DFT results

Crystal, Space group, Case, Theory, Electron affinity (EA) [eV]
(010) monoclinic GaAlS2Se surface, No. 8, thickness t = 7.5 Å, r2SCAN+rVV10, 3.85